Computed values

[r2SCAN meta-GGA] RbBaIrH6 (space group F-43m): computed bandgap = 3.3 eV